First-principles data

H3PO4-induced splitting of GeF3-OGe(OH)3 (GeO2 model cluster) at its Ge–O bond under aqueous conditions, 3 additional explicit water molecules, 1 M etchant, associative mechanism / PBE0-D3(BJ)/SMD//B3LYP-D4 (remark: this method missed its lab check) / free energy of the Ge–O bond-breaking transition state TS4 relative to the isolated reactants at 25 °C -5.3 kJ mol⁻¹ / ΔG of the product complex vs. separated reactants (25 °C) -45.9 kJ mol⁻¹
wurtzite ZnO doped with 50% Cd on the cation sites, cell and ions relaxed to zero stress, single Zn24Cd24O48 SQS cell / r2SCAN+rVV10 (remark: not checked against measurements; the gap is narrow, which makes responses unsure) / kt^2 15.0 %
Ru (P63/mmc), substitutional Al-Al pair on Ru sites, 96-site supercell, pair separation 5.05 Å, ideal site separation 5.06 Å, 1 common host neighbor / r²SCAN (remark: this method missed its lab check on indium's pairs in Cu and Ag; the interaction reaches far, so further shells and periodic images may matter) / Eb (positive if bound) 0.098 eV
polar Pca2₁ ZrO2 with cation-site fractions of 6.25% Gd and 6.25% Nb, σ = 0, Zr28Gd2Nb2O64 SQS (one configuration), monodomain, direction 1 = longest axis, direction 3 = +P defined from the fluorite structure / GGA-PBEsol (remark: not checked against measurements) / elastic modulus C11 345 GPa / elastic modulus C22 365 GPa / elastic modulus C33 351 GPa / elastic modulus C23 122 GPa / elastic modulus C13 107 GPa / elastic modulus C12 138 GPa
gas-phase reaction Ti(NHMe)(OMe)3 → TiH(OMe)3 + HN=CH2 / r2SCAN-D4//PBE0-D3(BJ) (remark: not checked against measurements; the saddle lies below the separated products) / ΔH‡ (298 K), one step 186.8 kJ mol⁻¹
tetragonal (P42/nmc) ZrO2 with Al on 12.5% of the cation sites and compensating vacancies on 3.12% of the O sites, with the dopants filling adjacent cation planes in turn, normal to the polar phase's a axis, no external stress, supercell composition Zr28Al4O62 / r2SCAN+rVV10 / volume per cation 33.09 Å3
amorphous multicomponent oxide with In, Ga and Zn cations in a mole ratio of 5:1:3, O atom (neighbours Zn at 1.98 Å (which has 4 O), In at 2.12 Å (5 O), In at 2.17 Å (5 O), In at 2.26 Å (6 O)), pristine structure from quench run 4, 1 eV line broadening, absolute energy scale set by the measured peak of ZnO / r2SCAN with half a core hole (remark: not checked against measurements; a learned potential made the glass) / maximum cross-section σ_max of the 1st of 2 O K-edge absorption peaks 1.15 Mb / σ_abs at O K-edge peak 2 of 2 0.87 Mb
bare RuAl(110), C atom (bonded to N and 3 C) of intact adsorbed tBuNH2, coverage 1.00 per nm² / RPBE ΔSCF on r2SCAN+rVV10 geometries (remark: not checked against measurements; the hole is probably overscreened in this small cell) / core-level C 1s binding-energy shift (relative to C bonded to N and 3 C in gaseous tBuNH2, after adding the adsorbate-free surface's work function) -0.30 eV
a-Si3N4 slab terminated by NH2 (4.3 nm⁻²) and NH (4.3 nm⁻²), reaction N-H* + Ru(tmm)(CO)3 → N-Ru(CO)3(tmm·H)* (Ru(tmm)(CO)3 = tricarbonyl(trimethylenemethane)ruthenium) at a full inhibitor layer of dichlorodimethylsilane (bound by SiMe2Cl2 + H* → SiC2H6Cl* + HCl; 2.6 per nm²), less one molecule per cell,, 1.16 nm² supercell, gas pressure 10 Pa / transition-state theory on ωB97M-V//r2SCAN+rVV10 (remark: not checked against measurements; from a constrained structure, not a true saddle; its edge-sharing tetrahedra may be unusually reactive; one patch of a glass that a learned potential made; the slab has a lower form; the true top may be higher; with estimated vibrations) / Arrhenius Ea of the reaction from the adsorbed state at 250 °C 1.38 eV / log10 of the rate constant from the adsorbed state in s⁻¹ at 250 °C -0.1 / lg(k_rev/s⁻¹), T = 250 °C 4.4 / log10 of the site-normalized forward reaction rate in s⁻¹ at 250 °C, treating the reaction as irreversible -8.3
a-In-Zn-O (cation ratio In:Zn = 1:1), Zn atom (neighbours O at 1.97, 2.02 and 2.03 Å; nearest metal Zn at 2.79 Å; 1.73 Å from the defect) with the most spin in its sphere at an O vacancy (charge +1; the missing O was bonded to 1 In and 2 Zn; nearest metals Zn at 1.7 Å, Zn at 2.0 Å, In at 2.4 Å, In at 3.4 Å and Zn at 3.6 Å) / HSE06 on r2SCAN geometries (remark: not checked against measurements; a learned potential made the glass; the structure isn't a minimum in HSE06; it may ionize in a larger cell; the isotropic part lacks core polarization; this form is never the stable one in HSE06) / isotropic ⁶⁷Zn hyperfine coupling constant 394 MHz / smallest-magnitude principal value of the ⁶⁷Zn hyperfine tensor 384 MHz / intermediate-magnitude principal value of the ⁶⁷Zn hyperfine tensor 384 MHz / principal value of A(⁶⁷Zn) with the largest magnitude 416 MHz
the aqueous cleavage of the Si-O bond of SiF3-OSi(OH)2F (a cluster model of SiO2) by HF2⁻, 3 further explicit waters, etchant at 1 mol/L, associative path / r2SCAN-D4/SMD//B3LYP-D4 (remark: this method missed its lab check; the change with temperature is unreliable) / log10 k (Eyring, per bond, k in s⁻¹, 80 °C, 1 M etchant) 9.4
pair of neutral Ar and Ca atoms in vacuum, lowest-energy state found, zero impact parameter, as a function of c.m. collision energy / scalar-relativistic LDA (remark: not checked against measurements) / distance of closest approach at 1 eV 2.233 Å / distance of closest approach at 3 eV 1.946 Å / distance of closest approach at 10 eV 1.630 Å / distance of closest approach at 30 eV 1.319 Å / distance of closest approach at 100 eV 0.972 Å / distance of closest approach at 300 eV 0.721 Å
the gas-phase reaction Hf(OEt)4 → Hf(OEt)3 + OEt / PBE0-D3(BJ) (remark: not checked against measurements) / reaction enthalpy for bond cleavage at 298 K 463.8 kJ mol⁻¹ / ΔS of reaction at T = 298 K and p = 1 bar 185 J/(mol K)
a 4-atom Cu cluster on bare θ-TaN(0001), ending in Ta, unreacted with the surface / GGA-PBEsol (remark: the same calculation in r2SCAN+rVV10 missed its lab check) / energy of the heaped or upright form less the flat-lying form 1.44 eV
the aqueous cleavage of the Si-N bond of Si(NHSiH3)3-NH2 (a cluster model of silicon nitride) by HCl, 3 further explicit waters, etchant at 1 mol/L, its parts already together, an alternative to the lowest path found, direct path with no adduct / ωB97M-V/C-PCM//B3LYP-D4 (remark: this method missed its lab check; ωB97M-V's Si-N barriers are far below those from measured etch rates) / Gibbs energy of activation at 25 °C taken as the largest increase from the reactants or any preceding minimum 69.5 kJ mol⁻¹
F in place of one Pd atom 1.9 Å below the Pd(100) surface / rev-vdW-DF2 (remark: metastable, as the impurity lies over 1 eV lower away from the site) / vertical offset of F above the highest atoms of the clean substrate -2.23 Å / distance of F from the ideal lattice position 0.30 Å / shortest d(F–Pd) 2.56 Å / Bader charge on F -0.66 e / Δr_max (host atoms) 0.08 Å